manganese mononitride in P6̄2m, No. 189 by GGA-PBEsol -> near-Fermi-level density of states (DOS, window half-width ≈ 0.2 eV) 0.724 states/eV per atom, spin polarisation near the Fermi level 62.53 %, maximum spin magnetic moment on a single atom 2.204 μ_B [expt.: MnN (θ, tetragonally distorted rocksalt, I4/mmm): ordered moment 3.3 μB (for Mn, 298 K, neutron powder diffraction)]
V₄Mo₃W in Fmmm, No. 69 by r²SCAN -> near-Fermi-level density of states (DOS, window half-width ≈ 0.4 eV) 0.907 states/eV per atom, highest Γ-point phonon frequency of the simulation cell 307.3 cm^-1, mixing energy relative to VMo and VW in the Cmmm structure 1.266 meV/atom
Sc₄Zn₃Si in R3̄m, No. 166 by LDA (remark: doubtful: it includes the strain energy of another functional's geometry) -> E_f -0.50 eV/atom
Sr₂CaPbTe₄ in P2/m, No. 10 by PET-OMAD-S (machine-learned potential) -> E_f -1.35 eV/atom
Mo₂PdSi₃ in Amm2, No. 38 by SevenNet-l3i5 (machine-learned potential) -> lowest Γ-point phonon frequency excluding acoustic modes (imaginary reported as negative) 46.43 cm^-1
Pt₂Se₃Te in P3m1, No. 156 by optB88-vdW -> volume per atom 23.1 Å³ per atom
Mg3Pd2In in P4/mmm by r²SCAN -> ρ0λ along c 10.47 10⁻¹⁶ Ω m²
Ti₃C₂ in R3̄c, No. 167, cell parameters taken from Mo₃C₂ by r²SCAN -> electrical resistivity at 300 K 53.7 μΩ cm
A15 V3Ga in Pm-3n by HISS -> volume per atom 13.1 Å³ per atom
TlCdRhCl₆ in P312, No. 149, (101̄0) biaxial strain, ε = +1% by HSE -> calculated Eg^dir 3.421 eV, ΔE vs. the undeformed cell 0.510 meV/atom, mean in-plane stress σ∥ (positive = tensile) 0.268 GPa
AlGaP₂Te₆Se₂ in P1, No. 1 by r²SCAN+D3(BJ)-ATM -> me* 0.47 mₑ
RhAsS in Pca2₁, No. 29 by HSE -> calculated Eg 1.86 eV [expt.: RhAsS (phase not stated): band gap 1.2 eV]
NiAs-type PtSn, (0001) biaxial strain, ε = +0.75% by LDA -> calculated Eg 0.00 eV [expt.: unstrained PtSn (B8_1, P63/mmc): band gap 0 eV (a metal, no gap)]
V₄Au in I4/m, No. 87 by HSE -> volume per atom 13.8 Å³ per atom
MoGeSi in Imm2, on the lattice of TiGeSi by r²SCAN -> near-Fermi-level density of states (DOS, window half-width ≈ 0.2 eV) 0.336 states/eV per atom, Fermi velocity averaged over the Fermi surface 4.519 10⁵ m/s, Drude plasma energy ħω_p averaged over directions 3.714 eV, orientation-averaged ρλ product 17.89 10⁻¹⁶ Ω m²
CrVO4-type indium orthovanadate by HSE -> calculated Eg 4.66 eV